Calculated properties

* Li2HgSnSeTe3 (space group Cm), +2.4% strain along [010], no Poisson relaxation: r2SCAN energy relative to the unstrained structure 3.084 meV atom⁻¹, tension-positive uniaxial stress 1.303 GPa
* La2YFe3Si6 (space group C2/m): r2SCAN volumetric mass density 5.558 g/cm^3, average nearest-neighbor distance 2.506 Å, cell parameter a 6.779 Å, length of lattice vector b 11.73 Å, cell length c 5.741 Å, conventional unit-cell parameter β 113.1 °
* CuYIn (space group P63/mmc): r2SCAN formation energy -0.5 eV atom⁻¹
* HfNb4 (space group R-3m), in the unit cell of TiNb4: PBEsol (remark: without LO-TO splitting) top zone-centre optical mode 199 cm^-1
* CaRuO4 (space group I41/a): vdW-DF-cx (remark: doubtful: it includes the strain energy of another functional's geometry) formation energy -1.8 eV atom⁻¹
* BaSiF6 (space group Fm-3m), +4.5% equibiaxial strain in (001): PET-MAD-S 1.6 (machine-learned potential) energy relative to the unstrained structure 25.30 meV atom⁻¹, avg. in-plane stress (+ = tension) 3.866 GPa
* Ba4SbICl4 (space group Cm), +1.5% uniaxial strain along [010], other dimensions held: r2SCAN average nearest-neighbor distance 3.214 Å, d_min(Ba–first shell) 3.064 Å, longest Ba–neighbour distance in the first coordination sphere 3.801 Å
* HfSnS2 (space group R-3m): PBEsol B_0 59 GPa
* MgHg2Zn2O5 (space group R3m): PBEsol (remark: without LO-TO splitting) top zone-centre optical mode 592 cm^-1
* Ga2SbSe (space group P4/mmm): PBEsol (remark: without LO-TO splitting) top zone-centre optical mode 194 cm^-1
* A15-type V3Ge: r2SCAN+SOC density of electronic states g(E) within roughly 0.2 eV on either side of the Fermi level 1.409 states/eV per atom
* MgZr3C (space group Pm-3m): LDA B_0 133 GPa
* Al2PAs (space group R3m): r2SCAN conduction-band effective mass 0.32 m_e
* AlB2-type ZrB2 (space group P6/mmm), (10-10)-plane biaxial strain: +1%, cell clamped out of plane: HSE06 lowest optical phonon frequency at Γ (imaginary shown as negative) 452.1 cm^-1
* Pb4Cd2S3Se3 (space group C2/m): PBEsol m_h* (harmonic average over directions) 0.202 m_e
* TiMoS2Se2 (space group P-6m2): GFN1-xTB (tight binding) (remark: doubtful: it relaxed to a cell whose proportions differ from the given one's by over 8%; without LO-TO splitting) top zone-centre optical mode 343 cm^-1
* Co2Al2Ge (space group P-3m1): r2SCAN formation energy -0.3 eV atom⁻¹
* Ti4Fe (space group I4/m): PBEsol elastic constant C33 239.6 GPa, elastic constant C44 48.35 GPa, Poisson's ratio from the Hill-averaged bulk and shear moduli 0.329, isotropic aggregate V_P 6.160 km s⁻¹, polycrystalline transverse sound velocity 3.111 km s⁻¹, Debye temperature derived from elastic moduli 422.6 K
* BaPb2V6O18 (space group C2), applied [001]–[010] shear of +4.5%: r2SCAN (remark: without LO-TO splitting) top zone-centre optical mode 984 cm^-1
* BSH (space group P21/m), in the unit cell of BSF: rVV10 (remark: without LO-TO splitting) top zone-centre optical mode 2566 cm^-1
* SnGe5N8 (space group F-43m), -1.6% equibiaxial strain in (001): PET-MAD-S 1.6 (machine-learned potential) V/N 10 Å³ per atom
* CaYB2O6 (space group R-3): r2SCAN (remark: without LO-TO splitting) top zone-centre optical mode 1241 cm^-1
* Sc2InGaO6 (space group P-3m1): v2-sregTM conduction-band effective mass 0.30 m_e
* Al5AsSb4 (space group I-4): r2SCAN formation energy -0.3 eV atom⁻¹